Simulation summary

Calculations on Ba2InGaSe5 in Cmc21 (at 300 K) with r2SCAN+rVV10 yield a phonon thermal conductivity of 0.86 W/(m·K), a kL (no isotope scattering) of 0.87 W/(m·K), a phonon thermal conductivity κph in grains of size 100 nm of 0.73 W/(m·K), a lattice thermal diffusivity (D_lat) of 0.62 mm²/s, a ρc_v of 1.40 MJ/(m³ K) and an anharmonic phonon linewidth as a percentage of phonon frequency (weighted by heat capacity) of 3.9.

Calculations on 3R-copper(I) aluminate (600 K) with r²SCAN yield a frequency at 50% cumulative lattice thermal conductivity of 164 cm^-1 and a frequency at 90% cumulative lattice thermal conductivity of 435 cm^-1.

Calculations on mobile holes (h⁺) in tetragonal AgCu2SbS4 in I-42m, tetragonal with r2SCAN with spin–orbit coupling (remark: The undoped crystal's own electrons and holes change the coefficient by 10 μV/K or more up to 10¹⁹ per cm³ at 300 K, up to 10²⁰ at 600 K and up to 10²⁰ at 900 K, and the second set's often at heavier doping and lower temperature too. Those values, of which some even have their sign reversed, hang on the gap, and on giving electrons and holes the same relaxation time. r2SCAN usually makes a gap too narrow. HSE06 gives these bands a gap of 0.72 eV) yield a 900 K Seebeck coefficient when doped to 1e+18 carriers per cubic centimeter of -4 μV K⁻¹, a 900 K Seebeck coefficient when doped to 1e+19 carriers per cubic centimeter of 18 μV K⁻¹, a 900 K Seebeck coefficient when doped to 1e+20 carriers per cubic centimeter of 185 μV K⁻¹ and a 900 K Seebeck coefficient when doped to 1e+21 carriers per cubic centimeter of 163 μV K⁻¹.

With r2SCAN+rVV10, we obtain for tolbachite (CuCl2) in C2/m (remark: without LO-TO splitting) a top zone-centre optical mode of 311 cm^-1.

Calculations on holes in Ga4Sb3As in I-42m with HSE06 with spin–orbit coupling yield a maximum power factor per unit relaxation time (PF/τ) at 300 K of 4.4 ×10¹⁰ W/(m K² s), a maximum power factor per unit relaxation time (PF/τ) at 600 K of 16 ×10¹⁰ W/(m K² s) and a maximum power factor per unit relaxation time (PF/τ) at 900 K of 35 ×10¹⁰ W/(m K² s).

With r²SCAN, we obtain for SrSiO3 in P-1 a constant-volume specific heat capacity at 298 K of 0.528 J/g·K.

With r2SCAN+rVV10, we obtain for monoclinic manganese phosphorus trisulfide (MnPS3) in C2/m, monoclinic (600 K) a median vg of heat-carrying phonons along the κ_max direction of 3.0 km/s and a median relaxation time of heat-carrying phonons along the highest-κ direction of 6.2 ps.

Calculations on orthorhombic Ba3CoRu2O9 in Cmcm, orthorhombic with r2SCAN+U yield a one-dimensional r.m.s. amplitude of vibration of barium atoms at 0 K of 0.037 Å, a one-dimensional r.m.s. amplitude of vibration of cobalt atoms at 0 K of 0.040 Å, a one-dimensional r.m.s. amplitude of vibration of ruthenium atoms at 0 K of 0.031 Å and a one-dimensional r.m.s. amplitude of vibration of oxygen atoms at 0 K of 0.059 Å.